Simulation summary

crystal  symmetry  case  method  remark  ΔE_sub [eV]
ordered Sn₀.₂₅Ge₀.₇₅O₂  P2/m  Zr at the Sn position (Zr_Sn), 1 out of 4  HSE  doubtful: it includes the strain energy of another functional's geometry  -5.16
ordered Sn₀.₄Si₀.₆  Cm  Sb at the Sn position (Sb_Sn) (site 1 of 4), 1 out of 12  r²SCAN  -  0.70
CaGa₄O₇  C2/c  Mo at the Ga position (Mo_Ga) (site 2 of 2), 1 out of 16  BEEF-vdW  doubtful: it includes the strain energy of another functional's geometry  3.03
TaNb2MoGe8  Pm  Ga substituting for Ge (site 1 of 8), 1 in 16  GGA-PBEsol  -  0.66
HfZrS2Te2  -  Nb substituting for Hf in a sheet, 1 in 6  HSE  doubtful: it includes the strain energy of another functional's geometry  2.07
CoCuSn₄  P4/mmm  Ni at the Cu position (Ni_Cu), 1 out of 4  r2SCAN+rVV10  -  -0.75
Co₇Ge₆Zr₄  Im3̄m  Ga at the Co position (Ga_Co) (6-fold site), 1 out of 14  HSE  -  2.02
AlCuNiZn  P4mm  Sn at the Al position (Sn_Al), 1 out of 8  WC  doubtful: it includes the strain energy of another functional's geometry  1.58